DFT results

SevenNet-0 (machine-learned potential) gives Bi2 Nb1 O14 Sb1 Y4 in C2/m a formation enthalpy of -2.57 eV per atom.
GGA-PBEsol predicts that HfTi4Nb2N7 in R3m (remark: doubtful: it includes the strain energy of another functional's geometry) has a formation enthalpy of -1.69 eV per atom.
optB88-vdW predicts that Nb1 Se8 W3 in Pmm2 has a formation enthalpy of -0.61 eV per atom.
GGA-PBE gives Be2 C1 Li2 S1 in P4mm a formation enthalpy of -0.44 eV per atom.